{"compound": "SrCu₂B₂O₆", "space_group": "I4/mcm", "method": "RPBE+U", "remark": "not the ground state; doubtful", "magnetic moment [μB per atom]": 0.18}